{"compound": "ordered Cd0.75Hg0.25Te", "space_group": "R3m, No. 160", "system": "+2.25% uniaxial strain along [1-100]", "method": "B3PW91", "calculated smallest direct gap [eV]": 1.060, "measured": "Cd0.75Hg0.25Te (alloy, F-43m): optical gap 1.03 eV (film, electrodeposited, annealed at 300 C, optical absorption)"}